HNiTe2 (Pmn21) by BEEF-vdW (remark: doubtful: it includes the strain energy of another functional's geometry) -> formation energy 0.0 eV per atom
SnSi2O6 (#21), P2 order with 33% unlike pairs by r2SCAN -> volume 16 Å³ per atom